DFT results

Compound, Space group, Theory, Result, experiment
PtSr₂, #225, r2SCAN+rVV10, density 6.30 g/cm³; energy above competing phases 1 meV/atom; cohesive energy 4.01 eV/atom; states at Fermi level 0.09 per eV per atom, -
P₈Sn₅Zn₂, #111, r²SCAN, density 4.50 g/cm³; energy above competing phases 42 meV/atom; cohesive energy 3.22 eV/atom, -
CuS₂Sc, #12, r²SCAN, density 3.95 g/cm³; energy above competing phases -30 meV/atom; cohesive energy 4.95 eV/atom, -
gallium orthoborate, #15, r²SCAN, density 3.91 g/cm³; energy above competing phases 98 meV/atom; cohesive energy 5.76 eV/atom, -
CsCuTe₄W, #82, r2SCAN+rVV10, density 6.18 g/cm³; cohesive energy 3.67 eV/atom, -
Cu₃NbO₆Sr₂, #193, r²SCAN, density 4.80 g/cm³; energy above competing phases 57 meV/atom; cohesive energy 5.35 eV/atom, -
Mo₂N₃Sc, #155, r²SCAN, density 7.50 g/cm³; energy above competing phases 93 meV/atom; cohesive energy 5.94 eV/atom; states at Fermi level 0.05 per eV per atom, -
Rb2TeSe3, P213, r2SCAN+rVV10, density 4.24 g/cm³; energy above competing phases 49 meV/atom; cohesive energy 2.85 eV/atom, -
B₂CsGa₂O₇Rb, #20, r²SCAN, density 3.39 g/cm³; energy above competing phases 40 meV/atom; cohesive energy 5.32 eV/atom, -
Be2Sc2Al4O11, C2/c, r²SCAN, density 3.73 g/cm³; energy above competing phases 80 meV/atom; cohesive energy 6.54 eV/atom, -
cadmium zirconate, #33, r²SCAN, density 6.61 g/cm³; cohesive energy 5.77 eV/atom, -
B₈Hg₉Pr₄Rh₁₂Ru₃, #191, r²SCAN, density 11.06 g/cm³; states at Fermi level 0.439 per eV per atom, -
tungsten sulfide selenide, #159, optB86b-vdW, density 8.13 g/cm³; energy above competing phases 20 meV/atom, -
calcium magnesium nitride, #164, r²SCAN, density 2.96 g/cm³; energy above competing phases -48 meV/atom; cohesive energy 4.00 eV/atom, -
CrO₆Zn₃, #113, r2SCAN+rVV10, density 4.45 g/cm³; cohesive energy 4.24 eV/atom, -
germanium(II) telluride, #166, r2SCAN+rVV10, density 5.82 g/cm³; energy above competing phases -39 meV/atom; cohesive energy 3.34 eV/atom; states at Fermi level 0.06 per eV per atom, "GeTe (R3m): density 6.14 g/cm³, cohesive energy 589 kJ/mol (heats of formation)"
Al₃₂NiSb₃₂, #215, r²SCAN, density 4.25 g/cm³; energy above competing phases 39 meV/atom; cohesive energy 3.33 eV/atom, -
Ge₄SbTeZr₃, #38, r²SCAN, density 7.15 g/cm³; energy above competing phases -4 meV/atom; cohesive energy 4.88 eV/atom; states at Fermi level 0.18 per eV per atom, -
Hf₂NSc, #160, r²SCAN, density 10.21 g/cm³; energy above competing phases 16 meV/atom; cohesive energy 6.47 eV/atom; states at Fermi level 0.37 per eV per atom, -
Lu9V6C14, C2/m, r²SCAN, density 9.44 g/cm³; energy above competing phases 10 meV/atom; cohesive energy 6.55 eV/atom; states at Fermi level 0.33 per eV per atom, -
Ca3N4, P-1, r²SCAN, density 2.70 g/cm³; energy above competing phases -2 meV/atom; cohesive energy 4.40 eV/atom, -
MgSb₂Sr₂, #36, r²SCAN, density 4.29 g/cm³; cohesive energy 3.21 eV/atom, -
tetragonal yttrium(III) phosphate, -, r²SCAN, density 4.25 g/cm³; energy above competing phases -193 meV/atom; cohesive energy 6.45 eV/atom, "density 4.307 g/cm³ (xenotime, 298 K)"
AuInPd₄, #12, r²SCAN, density 12.73 g/cm³; energy above competing phases 18 meV/atom; cohesive energy 4.06 eV/atom; states at Fermi level 0.39 per eV per atom, -
Ba₃Ca₃Li₈N₁₂Si₄, #12, r2SCAN+rVV10, density 3.87 g/cm³; energy above competing phases 91 meV/atom; cohesive energy 4.47 eV/atom, -
AcCu₃, #71, r2SCAN+rVV10, density 9.51 g/cm³; cohesive energy 4.11 eV/atom; states at Fermi level 0.612 per eV per atom, -
Sc6AsTe7I7, R32, r2SCAN+D4, density 4.76 g/cm³, -
Ba₂N₄Nb₇O₆, #139, r²SCAN, density 6.75 g/cm³; energy above competing phases 267 meV/atom; cohesive energy 6.45 eV/atom; states at Fermi level 0.38 per eV per atom, -
CsSb₄Sn₇V₉, #191, r2SCAN+rVV10, density 6.58 g/cm³; cohesive energy 4.07 eV/atom; states at Fermi level 0.335 per eV per atom, -
zirconium chloride, #18, r2SCAN+rVV10, density 2.90 g/cm³; energy above competing phases 16 meV/atom; cohesive energy 4.39 eV/atom, "ZrCl4 (P2/c): cohesive energy 4.28 eV per atom (heats of formation); ZrCl4 (monoclinic, P2/c): density 2.8 g/cm³"
Ba3SrAl8, R3m, r²SCAN, density 3.94 g/cm³; energy above competing phases 55 meV/atom; cohesive energy 3.30 eV/atom; states at Fermi level 0.49 per eV per atom, -
In9AlSb2As8, P-4, r2SCAN+rVV10, density 5.51 g/cm³; energy above competing phases 13 meV/atom; cohesive energy 3.21 eV/atom, -